Computed values

At the ωB97M-V//r2SCAN+rVV10 level, OsCp2 adsorbed on α-cristobalite SiO2(101) with 4.9 single silanols per nm² (coverage 0.61 per nm², intact) (remark: the same calculation in r2SCAN+rVV10 missed its lab check) shows an E_ads (negative for stable adsorption) of -0.89 eV.

According to r2SCAN+rVV10, MgCp2 adsorbed on fluorinated α-Al2O3(0001), with 15.3 bridging F per nm² (coverage 0.73 per nm², intact) (remark: not checked against measurements) has an E_ads (negative for stable adsorption) of -0.40 eV.